Simulation summary

low quartz (silica), N–Al complex (N_{O}–Al_{Si}), charge state 0, C1 symmetry; r2SCAN; interatomic distance d_Al–O from the defect Al, averaged over 3 adjacent O atoms 1.702 Å; nitrogen–silicon bond distance in the defect center 1.764 Å; net integrated spin magnetization 2 μ_B